At the rev-vdW-DF2 level, the reaction Ni(tmeda)(C2H4)Cl* → Ni(tmeda)Cl* + C2H4* on Al-terminated NiAl(100) (tmeda: tetramethylethylenediamine) (remark: an earlier saddle may be higher; further bonds break past the saddle) shows a length of the breaking Ni-C bond in the transition state of 2.69 angstrom, a TS imaginary mode frequency with a frozen slab (absolute value) of 33 cm^-1 and a net QTAIM charge on the adsorbate in the transition state of -2.81 e.